shorted thin-film capacitor of wurtzite-structured Al₀.₆₇Sc₀.₃₃N(0001) with Ti-terminated TiN(111) as top and bottom electrodes, 8 cation planes thick, ordered alloy with zigzag chains of the rarer cation, rock-salt TiN strained to fit the film, single domain, with Ga in place of all the outermost cations at its top interface, polarized away from the top interface / PBEsol on r²SCAN+rVV10 geometries (remark: not checked against measurements; the electrode is strained by up to 5.6%; an interface reacted; carriers spilled into the film in r2SCAN+rVV10, so barriers and fields reflect a pinned band edge, not the interface) / out-of-plane electric field in the film (negative if it opposes the polarization): 13.5 MV/cm